Simulation summary

We ran r2SCAN+rVV10 on SiMe4 adsorbed on bare GaAs(110) (coverage 0.74 per nm², intact) and found that its shortest nonbonded distance from adsorbate H to surface Ga is 2.73 Å and its largest change in Si-C bond length on adsorption is 0.010 Å.
When B2H6/hydroxylated β-Ga2O3(010) with terminal and bridging OH coverages of 5.8 and 5.8 nm⁻² respectively (adsorbed without dissociation, 0.73/nm²) is calculated with r2SCAN+rVV10, the shortest nonbonded distance from adsorbate H to surface Ga is 2.52 Å and the largest change in B-H bond length on adsorption is 0.013 Å.